DFT results

1. an O vacancy with added 2 H near the interface of amorphous Al2O3 on bixbyite In2O3(001), 7.3 Å into the bixbyite In2O3 from interface 1: r²SCAN (remark: one site in one model; the passivant doesn't stay bonded at the defect; an unsure charge correction; the same calculation in HSE06 missed its lab check) +4/+2 thermodynamic transition level with respect to the VBM of bixbyite In$_2$O$_3$ 1.48 eV